When rhombohedral MoPd3 intermetallic [No. 166] (+4.5% shear strain between [1-100] and [11-20]) is calculated with EAM (force field), the energy difference ΔE with respect to the unstrained lattice is 4.096 meV atom⁻¹ and the shearing stress is 1.914 GPa. We ran Hartree-Fock on rhombohedral Ga3AlAs2Sb2 [No. 160] (+1% uniaxial strain along [1-100]) and found that its energy difference ΔE with respect to the unstrained lattice is 1.006 meV atom⁻¹ and its uniaxial stress (tension positive) is 1.234 GPa. When trigonal InGaTe2 (indium gallium telluride) [No. 156] (-1.2% biaxial strain in the (0001) plane) is calculated with rVV10, the energy difference ΔE with respect to the unstrained lattice is 2.026 meV atom⁻¹ and the mean in-plane stress σ∥ (positive = tensile) is -0.796 GPa. We ran EAM (force field) on orthorhombic Ag8CuNi intermetallic [No. 65] (+3% biaxial strain in the (001) plane, other dimensions held) and found that its energy difference ΔE with respect to the unstrained lattice is 19.29 meV atom⁻¹ and its mean in-plane stress σ∥ (positive = tensile) is 5.884 GPa. When MgMoN2 [P63/mmc] (-0.8% uniaxial strain along [11-20]) is calculated with r2SCAN, the energy difference ΔE with respect to the unstrained lattice is 1.071 meV atom⁻¹ and the uniaxial stress (tension positive) is -4.221 GPa. When monoclinic Cs2NaInI4 (cesium sodium indium iodide) [No. 10] (+1% biaxial strain in the (001) plane) is calculated with LDA, the energy difference ΔE with respect to the unstrained lattice is 0.386 meV atom⁻¹ and the mean in-plane stress σ∥ (positive = tensile) is 0.142 GPa. We ran PBEsol on baddeleyite-type NbNO [P21/c] (+1% biaxial strain in the (010) plane) and found that its energy difference ΔE with respect to the unstrained lattice is 3.020 meV atom⁻¹ and its mean in-plane stress σ∥ (positive = tensile) is 4.540 GPa. We ran r2SCAN+D3(BJ)-ATM on rhombohedral AuAgCl6 (gold silver chloride) [No. 148] (-1.5% biaxial strain in the (0001) plane) and found that its energy difference ΔE with respect to the unstrained lattice is 1.017 meV atom⁻¹ and its mean in-plane stress σ∥ (positive = tensile) is -0.489 GPa.